Simulation summary

With DFT (r2SCAN), we obtain for Sr<sub>6</sub>Cu<sub>5</sub>AgZn<sub>6</sub> (space group P-6) (remark: doubtful: the cell and its end members may not have kept one structure) an energy of mixing from SrAgZn and SrCuZn in the P-62m structure of -1.445 meV/atom.